Computed values

crystal & space group & case & lab value & method & remark & result \\
\hline
gamma-MnP₄ & - & Ru dopant on a Mn site (Ru_Mn) (site 2 of 2), 1/8 substitution & undoped MnP4 (monoclinic 8-layer (8L), C2/c): band gap = 0.28 eV (single crystal, thermal gap, twice the resistivity activation energy, resistivity vs temperature) & DD-r²SCANH & - & theoretical widest band gap in the vicinity of the Fermi level 0.983 eV; theoretical occupied-unoccupied gap 0.983 eV; total spin moment per cell 1 μB; largest local spin magnetic moment μ_spin 0.954 μB \\
NbNi₃ intermetallic & R3̄m & (0001) surface, 12.8 Å thick & - & r2SCAN & - & specific surface energy 2.28 J/m^2 \\
SrGeN₂ (001) surface & P2₁/c & 10.5 Å thick & - & HSE12s+SOC & - & electron affinity χ 1.34 eV \\
Sr3GeSe4 & Pmn21 & - & - & TM & - & theoretical widest band gap in the vicinity of the Fermi level 2.000 eV; theoretical occupied-unoccupied gap 2.000 eV \\
CsHSe & R3m & - & - & WC & - & theoretical direct band gap 2.631 eV \\
W₂B (tungsten boride) & I4/mcm & Zn dopant on a W site (Zn_W), 1/16 substitution & - & PET-OMat-S (machine-learned potential) & - & substitution energy E_sub 1.43 eV \\
Sr2AuGe3 & Fmmm & Ag substituting for Au, 1 in 4 & - & r2SCAN & - & unit-cell edge length a 8.663 angstrom; unit-cell parameter b 9.286 angstrom; lattice parameter c 14.96 angstrom; average distance from the dopant site to its 3 nearest neighbors 2.529 angstrom; relative variation of the volume per atom 0.173 % \\
Au3In & - & (001) film, about 10 Å thick & - & r2SCAN & doubtful & DOS within ~0.2 eV of EF 0.298 states/eV per atom \\
LaCoNiP₂ (lanthanum cobalt nickel phosphide) & I4̄m2 & (100) surface, 7.6 Å thick & - & PBEsol & - & theoretical band gap 0.00 eV \\
FePd2O6 & - & neutral Pd-on-Fe antisite in a sheet, 36-atom cell & - & r2SCAN & doubtful: the cells may differ in a second way, such as a distortion that only some of them made, so their differences needn't come from the stated change & valence band maximum below the vacuum level 7.41 eV \\
Cd₃ZnSn₂O₈ (cadmium zinc tin oxide) & Pm & neutral O monovacancy (V_O) (site 3 of 8), supercell of 28 atoms & - & r2SCAN & - & avg. 1NN radial relaxation around the defect (+ outward, − inward) -0.067 angstrom; largest host-atom relaxation distance 0.129 angstrom \\
CeCoGe₃ (cerium cobalt germanide) & I4mm & (100) surface, 10.6 Å thick & - & PBEsol & - & work function φ 4.07 eV \\
K₂HgCl₄ (potassium mercury chloride) & C2/m & (001) surface, 6.9 Å thick & - & HSE06 & - & valence band maximum below the vacuum level 6.86 eV \\
Ti₂TaGe₆ (titanium tantalum germanide) & C222 & (001) surface, 20.2 Å thick & - & PBEsol & - & work function φ 4.13 eV \\
Sc₃Zn₄Sn₂ intermetallic & P6̄2m & - & - & HSE06 & - & θD^el 369.0 K \\
Mg7ZnO8 & Pmmm & neutral Mg vacancy (site 3 of 4), 32-atom cell & - & r2SCAN & - & total spin moment per cell 2 μB; largest local spin magnetic moment μ_spin 0.285 μB \\
HfAg₄Au₄ intermetallic & Cm & - & - & MACE-MPA-0 (machine-learned potential) & - & formation energy -0.14 eV per atom \\
BaZnCr₂O₈ (barium zinc chromium oxide) & R3̄ & neutral O monovacancy (V_O) (2-fold site), 36-atom cell, μi = μi(pure element) & - & r²SCAN+rVV10 & - & formation energy E_f 3.10 eV \\
Cu2P & - & (111) film, about 12 Å thick, with Ir for the outermost Cu & - & PBEsol & - & DOS within ~0.2 eV of EF 0.506 states/eV per atom \\
Mg₃MnN₃ (magnesium manganese nitride) & P3̄ & neutral interstitial H atom (Hᵢ), supercell of 42 atoms & - & mTASK & - & total spin moment per cell 1.001 μB; largest local spin magnetic moment μ_spin 2.736 μB \\
Hf₅In intermetallic & P6̄2m & Ti dopant on a Hf site (Ti_Hf) (next to 10 Hf and 2 In), 1/30 substitution & - & PET-MAD-S 1.6 (machine-learned potential) & - & substitution energy E_sub 0.13 eV \\
Ca2Rh3Ni & R-3m & Mn substituting for Ni, 1 in 4 & - & PBEsol & - & DOS within ~0.4 eV of EF 0.932 states/eV per atom; DOS spin polarization near EF 1.10 %; total spin moment per cell 2.869 μB; largest local spin magnetic moment μ_spin 3.091 μB \\
PtNi₃O₆ (platinum nickel oxide) & R3 & Pd dopant on a Ni site (Pd_Ni) (site 3 of 3), 1/12 substitution & - & AK13 & - & total spin moment per cell 0.002 μB; largest local spin magnetic moment μ_spin 1.609 μB \\
BiSb5Te9 & P3m1 & Cd substituting for Bi, 1 in 4 & - & SCAN+rVV10 & doubtful: it includes the strain energy of another functional's geometry & substitution energy E_sub -0.04 eV \\